formula & space group & theory & remark & result \\
\hline
trigonal SnGe7C4 & P3m1, no. 156 & PBEsol & - & E_f 0.61 eV per atom \\
tetragonal KSr2NSe & P4/mmm, no. 123 & LMBJ & doubtful: the gap is so narrow that the bands may be inverted & conduction-band effective mass 0.30 m_e \\